Computed values

| crystal | symmetry | method | density of states N(E) averaged over approximately EF ± 0.4 eV [states/eV per atom] |
|---|---|---|---|
| orthorhombic titanium nitride (Ti4N) | Cmmm | HSE | 0.414 |